RbRuTeO6 (Imma, #74); r2SCAN meta-GGA; current spin polarization along the optimal direction 0.0 %; max. AM spin splitting 0.00 eV; mean altermagnetic spin-splitting energy ⟨ΔE⟩ 0.000 eV; altermagnetic (AM) stabilisation energy ΔE = min(E_non-AM) − min(EAM) -4.9 meV per magnetic atom
Ba2GdCu3O6 (P4/mmm, #123); r2SCAN meta-GGA; current spin polarization along the optimal direction 0.0 %; max. AM spin splitting 0.00 eV; mean altermagnetic spin-splitting energy ⟨ΔE⟩ 0.000 eV
Nb2SeI5 (Cc, #9); r2SCAN+rVV10; current spin polarization along the optimal direction 0.0 %; max. AM spin splitting 0.00 eV; mean altermagnetic spin-splitting energy ⟨ΔE⟩ 0.000 eV; altermagnetic (AM) stabilisation energy ΔE = min(E_non-AM) − min(EAM) -6.9 meV per magnetic atom
CuMg3O4 (C2/m, #12); r2SCAN meta-GGA; current spin polarization along the optimal direction 0.0 %; max. AM spin splitting 0.00 eV; mean altermagnetic spin-splitting energy ⟨ΔE⟩ 0.000 eV
BaY2CuO5 (Pnma, #62); r2SCAN meta-GGA; current spin polarization along the optimal direction 0.0 %; max. AM spin splitting 0.00 eV; mean altermagnetic spin-splitting energy ⟨ΔE⟩ 0.000 eV; altermagnetic (AM) stabilisation energy ΔE = min(E_non-AM) − min(EAM) -3.0 meV per magnetic atom
BaCu3O4 (P4/mmm); r2SCAN meta-GGA; current spin polarization along the optimal direction 0.0 %; max. AM spin splitting 0.00 eV; mean altermagnetic spin-splitting energy ⟨ΔE⟩ 0.000 eV
Co2(CO3)Br2 (C2, #5); r2SCAN+rVV10; current spin polarization along the optimal direction 0.0 %; max. AM spin splitting 0.00 eV; mean altermagnetic spin-splitting energy ⟨ΔE⟩ 0.000 eV; altermagnetic (AM) stabilisation energy ΔE = min(E_non-AM) − min(EAM) -17.5 meV per magnetic atom
Fe2SiO4F (P-1, #2); r2SCAN+U; current spin polarization along the optimal direction 0.0 %; max. AM spin splitting 0.00 eV; mean altermagnetic spin-splitting energy ⟨ΔE⟩ 0.000 eV
Cu2ZnO3 (I-4m2, #119); r2SCAN meta-GGA; current spin polarization along the optimal direction 0.0 %; max. AM spin splitting 0.00 eV; mean altermagnetic spin-splitting energy ⟨ΔE⟩ 0.000 eV; altermagnetic (AM) stabilisation energy ΔE = min(E_non-AM) − min(EAM) -8.6 meV per magnetic atom
Fe2Ga5 (I4/mmm, #139); r2SCAN meta-GGA; current spin polarization along the optimal direction 0.0 %; max. AM spin splitting 0.00 eV; mean altermagnetic spin-splitting energy ⟨ΔE⟩ 0.000 eV; altermagnetic (AM) stabilisation energy ΔE = min(E_non-AM) − min(EAM) -170.3 meV per magnetic atom
NiSbO3F (Cc, #9); r2SCAN+U; current spin polarization along the optimal direction 0.0 %; max. AM spin splitting 0.00 eV; mean altermagnetic spin-splitting energy ⟨ΔE⟩ 0.000 eV; altermagnetic (AM) stabilisation energy ΔE = min(E_non-AM) − min(EAM) -3.3 meV per magnetic atom
FeVF6 (Imma, #74); r2SCAN+U; current spin polarization along the optimal direction 0.0 %; max. AM spin splitting 0.00 eV; mean altermagnetic spin-splitting energy ⟨ΔE⟩ 0.000 eV; altermagnetic (AM) stabilisation energy ΔE = min(E_non-AM) − min(EAM) -1.7 meV per magnetic atom
Co2(PO4)F (C2/c, #15); r2SCAN+U+rVV10; current spin polarization along the optimal direction 0.0 %; max. AM spin splitting 0.00 eV; mean altermagnetic spin-splitting energy ⟨ΔE⟩ 0.000 eV; altermagnetic (AM) stabilisation energy ΔE = min(E_non-AM) − min(EAM) -1.0 meV per magnetic atom
LiTlCu2O4 (P42/mmc, #131); r2SCAN meta-GGA; current spin polarization along the optimal direction 0.0 %; max. AM spin splitting 0.00 eV; mean altermagnetic spin-splitting energy ⟨ΔE⟩ 0.000 eV; altermagnetic (AM) stabilisation energy ΔE = min(E_non-AM) − min(EAM) -22.1 meV per magnetic atom
MgNiP2O7 (C2, #5); r2SCAN+U; current spin polarization along the optimal direction 0.0 %; max. AM spin splitting 0.00 eV; mean altermagnetic spin-splitting energy ⟨ΔE⟩ 0.000 eV
Ca2RuO4 (P21/c, #14); r2SCAN meta-GGA; current spin polarization along the optimal direction 0.0 %; max. AM spin splitting 0.00 eV; mean altermagnetic spin-splitting energy ⟨ΔE⟩ 0.000 eV; altermagnetic (AM) stabilisation energy ΔE = min(E_non-AM) − min(EAM) -6.3 meV per magnetic atom